Cs₂BeCo₂Se₄ in P4₂/nnm by a study of an altermagnet's splitting in HSE06 (with r2SCAN's k-mesh correction) (remark: from a coarse k-mesh) → average altermagnetic spin splitting (HSE06) 0.126 eV
LiAgCoF6 in P42nm by a study of an altermagnet's splitting in HSE06 (with r2SCAN's k-mesh correction) (remark: from a coarse k-mesh) → average altermagnetic spin splitting (HSE06) 0.052 eV
alpha-CoSO₄ by a test of r2SCAN+U's magnetic order (no splitting calculated) → average altermagnetic spin splitting (HSE06) 0.000 eV
Ba2NiCoO5 in I41md by a test of r2SCAN's magnetic order (no splitting calculated) → average altermagnetic spin splitting (HSE06) 0.000 eV
AgFeBr₄ in P-42c by a study of an altermagnet's splitting in HSE06 (with r2SCAN+U+rVV10's k-mesh correction) (remark: from a coarse k-mesh) → average altermagnetic spin splitting (HSE06) 0.054 eV